Compound	Space group	Method	Result
Sr2RhAg	Amm2	r2SCAN	450 nm reflectance 47 %; 550 nm reflectance 53 %; 633 nm reflectance 52 %; 650 nm reflectance 52 %
CsNiRhBr6	P312	r2SCAN+U+rVV10	abs(C_Q) for Ni 1.95 MHz; highest nuclear quadrupole resonance frequency of nickel 0.977 MHz; electric field gradient V_zz at Rh 1.12 ×10²¹ V/m²; rhodium electric field gradient (EFG) asymmetry parameter 0.00; electric field gradient V_zz at Br 32.7 ×10²¹ V/m²; bromine electric field gradient (EFG) asymmetry parameter 0.92
TlBe2MoF8	R-3	r2SCAN+U	volume per atom 14.0 Å³/atom
Cs2TiSe2S	P-1	r2SCAN+rVV10	mean Bader atomic volume of cesium 40.4 Å^3; mean Bader atomic volume of titanium 10.8 Å^3; mean Bader atomic volume of selenium 45.9 Å^3; mean Bader atomic volume of sulfur 37.2 Å^3
ordered K0.75Na0.25Te	Immm	r2SCAN+rVV10	volume per atom 40.2 Å³/atom
LaZrPd2	P4/mmm	r2SCAN	optical dielectric constant (real part, 633 nm) -0.91; ε_2 at 633 nm 14
ZrTi2AuO	P4/mmm	r2SCAN	mean Bader atomic volume of zirconium 13.9 Å^3; mean Bader atomic volume of titanium 11.7 Å^3; mean Bader atomic volume of gold 29.2 Å^3; mean Bader atomic volume of oxygen 9.9 Å^3
Co2(SeO3)Cl2	P21/m	r2SCAN+U+rVV10	number of electrons in occupied 3d states per Co atom 7.2; DOS-weighted average of E − E_VBM over occupied Co 3d states -2.90 eV; number of electrons in occupied 4p states per Se atom 2.0; DOS-weighted average of E − E_VBM over occupied Se 4p states -5.49 eV; number of electrons in occupied 3p states per Cl atom 5.6; DOS-weighted average of E − E_VBM over occupied Cl 3p states -2.07 eV